Calculated properties

Crystal & Symmetry & System & Method & Highest power factor normalised by the relaxation time at 300 K [×10¹⁰ W/(m K² s)] & Highest power factor normalised by the relaxation time at 600 K [×10¹⁰ W/(m K² s)] & Highest power factor normalised by the relaxation time at 900 K [×10¹⁰ W/(m K² s)] \\
\hline
RuSi$_4$P$_4$ & P1 & holes in the valence band & r²SCAN + SOC & 14 & 38 & 55 \\